Crystal  Space group  Theory  Energy separation between the two highest valence bands [eV]
C5H4ClN3O2  Pnma  r2SCAN+rVV10  0.00
tetragonal SnTiZrO6  P4_2nm  r2SCAN  0.30
Sr5Ge2Te2  Cmce  r2SCAN+rVV10  0.00
C14H10ClNO3S  P-1  r2SCAN+rVV10  0.31
monoclinic SnAuSbTe3  P2_1/m  r2SCAN+rVV10  0.36
trigonal ScSrNaCl6  P-31c  r2SCAN+rVV10  0.03
BiGaRh2S6  P21/m  r2SCAN  0.13
C14H18N2O4S  P-1  r2SCAN+rVV10  0.09
trigonal Al2Ga4O9  P-3c1  r2SCAN  0.00
triclinic C6H7O3F  P1  r2SCAN+rVV10  0.38
orthorhombic HfInAgTe3  Cmcm  r2SCAN+rVV10  0.04
rhombohedral KAcSe2O6  R-3  r2SCAN  0.72